DFT results

[MS0] MgMoNbC in P-3m1, fixed NbMoInC cell: N(E) within ~0.2 eV of EF = 0.591 states/eV per atom
[r2SCAN meta-GGA] ordered Sr0.5Ca0.5AuPb in P-3m1: average volume per atom = 26.8 Å^3/atom